Computed values

At the HSE06, with the vacuum from r2SCAN+rVV10 level, the (0001) surface of ilmenite-type MgSnO3 in R-3 (against: InP) shows a HSE06-calculated ionization energy (IE) of 6.90 eV and an electron affinity χ calculated with HSE06 of 2.34 eV.
At the HSE06, with the vacuum from r2SCAN+rVV10 level, a uranyl selenite(100) slab in P21/m shows a HSE06-calculated ionization energy (IE) of 7.99 eV and a depth of the HSE06 conduction band edge below the vacuum level at the most stable surface of 3.86 eV.